Simulation summary

PBE0-D3(BJ) on r2SCAN+rVV10 geometries gives the reaction Si-O + H2S → Si-SH + H-O of one molecule with one Si-O bond in glassy Si$_{2}$N$_{2}$O (at one 1.64 Å bond picked as typical, with the attacked Si bonded to 1 O and 3 N, and the leaving O to 2 Si at an angle of 133° to the bond) (remark: barely checked against measurements; a learned potential made the glass; probably about 0.2 eV too low, to judge by coupled cluster on molecules; the attacked bond doesn't fully break) an E$_{TS}$ (vs. free gas + empty glass) of 3.40 eV.

RPBE ΔSCF on r2SCAN+rVV10 geometries predicts that an N atom (in N2; bonded to N, and to Cu of the surface) of reacted N2O (split into N2 (on Cu) and O (on Cu)) on pristine copper (100) substrate (coverage 0.99 per nm²) (remark: not checked against measurements; other products may be lower) has a N 1s XPS BE shift (ref. N bonded to N in N$_{2}$O gas, adsorbate-free surface WF added) of -3.49 eV.

optB88-vdW//rev-vdW-DF2 gives an adlayer of RhCp on Rh(100) (1.82 nm² cell) (remark: not checked against measurements) an integral formation energy per adsorbate at 0.6 nm⁻², Rh(s)/CH$_{4}$(g)/H$_{2}$(g) references of 4.45 eV, an integral formation energy per adsorbate at 1.1 nm⁻², Rh(s)/CH$_{4}$(g)/H$_{2}$(g) references of 4.38 eV, an integral formation energy per adsorbate at 1.7 nm⁻², Rh(s)/CH$_{4}$(g)/H$_{2}$(g) references of 4.45 eV, an integral formation energy per adsorbate at 2.8 nm⁻², Rh(s)/CH$_{4}$(g)/H$_{2}$(g) references of 4.43 eV, an integral formation energy per adsorbate at 3.3 nm⁻², Rh(s)/CH$_{4}$(g)/H$_{2}$(g) references of 4.53 eV and an integral formation energy per adsorbate at 3.9 nm⁻², Rh(s)/CH$_{4}$(g)/H$_{2}$(g) references of 4.66 eV.

harmonic transition-state theory on optB88-vdW//rev-vdW-DF2 predicts that the surface reaction (CH3)2NNH2_ads → CH3N(CH2)NH2_ads + H_ads on Ru(0001) with 5.9 × 10¹⁴ cm⁻² of preadsorbed Cl (lateral cell area: 1.02 nm²) (remark: the same calculation in rev-vdW-DF2 missed its lab check on clean surfaces' barriers; may be too fast, as any rise to the separated fragments isn't counted) has a log10 k$_{fwd}$ (s⁻¹) at 200 °C of 7.2, a log10 k$_{fwd}$ (s⁻¹) at 300 °C of 8.0 and a log10 k$_{fwd}$ (s⁻¹) at 400 °C of 8.6.

r2SCAN+rVV10 gives an isolated V adatom on Au(111) a nearest-neighbour distance to Au at the preferred adsorption site of 2.61 angstrom, a height h at the preferred adsorption site, above the top atom of the clean surface of 1.96 angstrom, a QTAIM (Bader) charge at the minimum-energy site of 0.98 e, an abs(m$_{s}$) of the adatom from Hirshfeld partitioning, lowest-energy adsorption site of 3.22 μ_B and a hcp−fcc hollow-site energy difference of 0.011 eV.

DFT (PBEsol) predicts that wurtzite GaN co-doped with Ca (16.7% of cation sites) and Ti (16.7% of cation sites) ((0001) film at 0% biaxial strain, one quasi-random Ga32Ca8Ti8N48 cell, lowest unconstrained path found for polarization reversal in 48 formula units) (remark: not checked against measurements) has a polarization switching barrier of 66.8 meV per formula unit.

DD-PBE0 on HSE06 geometries predicts that B on C's site next to a vacancy of C in 3C-SiC in F-43m (3C polytype, charge 0, spin 1/2, about Cs symmetry, nucleus: B with 4 Si at 1.92 to 1.97 Å, part of the defect, 4.62 Å from the atom with the most spin) has a ¹¹B Fermi contact term A$_{iso}$ of -1.79 MHz, a b(¹¹B) (A∥ = a + 2b) of 0.75 MHz, a ¹¹B nuclear quadrupole coupling eQV_zz/h of 0.81 MHz and a net unpaired spin inside the atomic Voronoi polyhedron of 0.003 electrons.

rev-vdW-DF2 with spin-orbit coupling gives 1L-WSe$_{2}$ on polar 1L-Ga$_{2}$Se$_{3}$ (α-In$_{2}$Se$_{3}$ type) (2×2 on √3×√3 cells, rotated by 30°, the polar layer strained to fit, the polar layer's dipole away from WSe2, which lies on its sixfold side) (remark: not checked against measurements; rough, as the gap is nearly or fully closed) a calculated bandgap of 0.1 eV.

PBEsol on HSE06 geometries predicts that a defect pair of a substitutional Mg impurity at the Hf site and an O-site vacancy in ferroelectric orthorhombic hafnia (charge +1, spin 1/2, on the O site with 3 Hf at a mean 2.10 Å, about C1 symmetry, nucleus: O with 1 Mg at 2.06 Å and 3 Hf at 2.10 to 2.21 Å, 2.86 Å from the atom with the most spin) (remark: this charge is never the stable one; the electron may be partly the host's own; the sign means little, as η is near 1) has a ¹⁷O quadrupole coupling constant of 1.20 MHz.

r2SCAN+rVV10 predicts that a C atom (in C2H6Al; bonded to 3 H and Al; one of 2 alike) of the adsorbed product of the step O-H* + AlMe3 → O-AlMe2* + CH4 on OH-terminated α-quartz SiO$_{2}$(0001) with 9.7 OH nm⁻² as geminal silanols (coverage 0.70 per nm²) (remark: the product may have lower forms) has a length of the shortest carbon–hydrogen bond of 1.09 angstrom, a maximum bond distance r$_{max}$(C–H) of 1.10 angstrom, a C–Al bond length of 1.95 angstrom and a height along the surface normal, measured from the adsorbate-free slab's topmost heavy atom of 2.0 angstrom.

PBEsol with a finer k-mesh on r2SCAN+rVV10 geometries predicts that an MFM capacitor at V = 0 (film: Pca21 HfO$_{2}$ (001), both electrodes: Mo (110)) (8 cation planes thick, bcc Mo strained to fit the film, abrupt single-domain model, polarization counted from cubic fluorite, with 1/2 O removed for each outermost cation at its top interface, polarized away from the top interface) (remark: not checked against measurements; includes any change in the interface's reconstruction) has a formation energy of the O-deficient interface from the stoichiometric one, referenced to O$_{2}$ at 0 K without correction of 4.28 eV per O removed.

ωB97M-V/SMD//B3LYP-D4 with 12 explicit outer waters gives aqueous [Hg(C2O4)2(H2O)3]²⁻ (octahedral, singlet, ligand bound by 3 carboxyl O; ligand, in any protonation state: oxalate) an intrinsic atomic orbital charge summed over the explicit outer waters of -0.25 e.

r2SCAN+rVV10 gives a tetragonal P4mm KNbO$_{3}$(001) slab between two Ru-terminated RuAl(001) contacts held at the same potential (16 cation planes thick, ending in NbO2 below and KO above, CsCl-type RuAl strained to fit the film, abrupt single-domain model, polarized away from the top interface, planes counted from the interface that the polarization points away from) (remark: not checked against measurements; the electrode is strained by up to 5.8%) an average Bader charge of the cations in cation plane 13 of 0.83 e, an average Bader charge of the cations in cation plane 14 of 2.84 e, an average Bader charge of the cations in cation plane 15 of 0.83 e and an average Bader charge of the cations in cation plane 16 of 2.37 e.

ωB97X-D3(BJ) gives the reactant complex of the gas-phase abstraction Ru(CH2CHCHCH2)(PhEt) + F → Ru(cyclo[C(CHCH3)CHCHCHCHCH])(CH2CHCHCH2) + HF (doublet; PhEt: ethylbenzene) a C–H distance (bond broken in the reaction) of 1.10 angstrom, a Mayer bond order (MBO) of the C–H bond cleaved during the reaction of 0.94, a d(F–H) for the bond formed by the reaction of 4.00 angstrom and a Mayer bond order (MBO) of the F–H bond created during the reaction of 0.00.

HSE06+D3(BJ) gives an interstitial O atom close to the interface of amorphous HfO$_{2}$ with single-layer MoS$_{2}$ (0.2 Å into the monolayer MoS2 from interface 2, bonded to 1 Hf + 1 S at charge 0, bonded to 1 H + 2 Hf at charge -2) (remark: one site in one model; this method missed its lab check) an isotropic 95Mo hyperfine parameter at the most spin-polarized atom in charge state -1 of 17.0 MHz.

HSE06 hybrid DFT predicts that O vacancy decorated with 2 H atoms near the amorphous ZrO$_{2}$/amorphous Al$_{2}$O$_{3}$ interface (0.1 Å into the amorphous Al2O3 from interface 1) (remark: one site in one model; a metastable level; this method missed its lab check) has a (+1/0) charge transition level above the VBM of amorphous ZrO$_{2}$ of 2.94 eV.

rev-vdW-DF2 predicts that the reaction Hf(N(CH3)2)2(NH2)(Cp)* → Hf(N(CH3)2)2Cp(NH)* + H* on Hf/N-terminated HfN(100) (remark: this method missed its lab check; the barrier may be too low, as DFT didn't follow the whole path) has a forward activation barrier from the adsorbed reactant of 0.89 eV.

HSE06 hybrid DFT predicts that Pb on Be's site in wurtzite BeO in P63mc has a minimum Pb–O interatomic distance in charge state -1 of 2.20 angstrom, a displacement of Pb from the lattice site in charge state -1 of 0.18 angstrom, a minimum Pb–O interatomic distance in charge state -2 of 2.22 angstrom, a displacement of Pb from the lattice site in charge state -2 of 0.25 angstrom, a minimum Pb–O interatomic distance in charge state -4 of 2.19 angstrom and a displacement of Pb from the lattice site in charge state -4 of 0.29 angstrom.

r2SCAN meta-GGA predicts that the V_Ti–C complex in hexagonal TiB$_{2}$ (titanium diboride) in P6/mmm (C next to 3 B, host B displaced off the lattice sites) (remark: not checked against measurements) has a binding energy of interstitial carbon to the vacancy excluding ZPE (positive for attraction) of 3.51 eV and a binding energy E$_{b}$ between the vacancy and the C interstitial (zero-point vibrations included, positive if binding is favourable) of 3.55 eV.

HSE06 ΔSCF on r2SCAN geometries predicts that interstitial Ir in wurtzite GaN in P63mc (charge +3, atom: Ir with 6 N at 2.17 to 2.22 Å and 6 Ga at 2.33 to 2.78 Å, part of the defect) (remark: such values missed their lab check, which had only other elements; the frozen core may make Ir's shifts too large) has an Ir 4f core-level binding energy shift relative to interstitial Ir in charge state +1 of 2.53 eV.

r2SCAN ΔSCF gives C on N's site next to S on N's site in BN in F-43m (charge 0, atom: S with 4 B at 1.78 to 1.79 Å, part of the defect) (remark: such values missed their lab check, which had only other elements) a S 2p XPS chemical shift vs. S on the N site (q = +1) of -0.83 eV, an initial-state term of ΔE$_{B}$(S 2p) (reference: S on the N site, defect charge +1) of -0.81 eV and a final-state component of the S 2p CLS (vs. S_N with q = +1) of -0.02 eV.

r2SCAN meta-GGA predicts that Cl substituting for Si at the coincidence interface of B20 CoSi(001) with TiN(001) (one solute atom per 0.77 nm², matched at 4:9 surface cells, rotated by 0°, TiN strained by -2.4% and -2.4%) (remark: not checked against measurements; an idealized interface, with no sites tried inside the TiN; r2SCAN probably overstates its magnetism; the host has moments that may be an artifact; the interface was relaxed in a higher electronic state) has a ΔE$_{seg}$ (substitutional site in bulk CoSi → TiN fracture surface, < 0 if bound) of -5.23 eV.

RPBE on rescaled r2SCAN geometries predicts that an added carbon atom in amorphous Ru$_{72}$B$_{28}$ (in one cell, at the highest saddle of the easiest endless path, with nearby atoms Ru 1.89, Ru 1.90, Ru 2.05, Ru 2.13, Ru 2.31 Å away, without zero-point energy) (remark: not checked against measurements; for H in metallic glasses such barriers are mostly above the measured ones; a learned potential made the glass) has a permeation activation energy per atom relative to diamond of 1.81 eV and an energy barrier to diffusion E$_{diff}$ of 1.55 eV.

PBE0-D3(BJ)//ωB97X-D3(BJ) gives the gas-phase dissociative electron attachment e⁻ + TeH(hmds) → Te(hmds)⁻ + H (hmds: bis(trimethylsilyl)amido) (remark: not checked against measurements) a thermodynamic energy threshold E$_{thr}$ at 0 K of 0.55 eV.